## LaCr3B4O12 [No. 155]
r²SCAN results
largest spin moment on one atom: 2.890 μB

## zirconium nitride chloride, nanosheet, in-plane εxx = εyy = -1.2%
HSE06@PBE results
electron affinity: 3.76 eV

## LaTaN2F2 [Cmc21], +3.38% shear strain between [001] and [010]
HSE06@PBE results
calculated smallest direct gap: 4.273 eV

## TiSn3Se8 [No. 164], +1% uniaxial strain parallel to [1-100]
PBE+D3(BJ) results
lattice constant a: 3.793 Å
lattice constant c: 23.75 Å
density: 5.848 g/cm³
mean distance to the nearest neighbour: 2.685 Å
shortest distance from Ti to its first shell of neighbours: 2.605 Å
longest distance from Ti to its first shell of neighbours: 2.616 Å

## Ta3TiSi8 [No. 21], -1.2% uniaxial strain parallel to [010]
WC results
density of states within about 0.4 eV of the Fermi level: 0.311 states/eV per atom
energy relative to the unstrained cell: 2.061 meV/atom
uniaxial stress, positive in tension: -3.852 GPa

## tetragonal bismuth oxyiodide
r²SCAN+D3(BJ) results
hole mass (harmonic mean over directions): 0.641 m_e

## WSSe, sheet, +3% uniaxial strain in its plane, at right angles to a shortest lattice vector
GLLB-SC results
hole mass (harmonic mean over directions): 0.405 m_e

## GdCu5 [No. 191], (0001)-plane biaxial strain: +1%
GGA-PBEsol results
strain normal to the (0001) plane: -0.912 %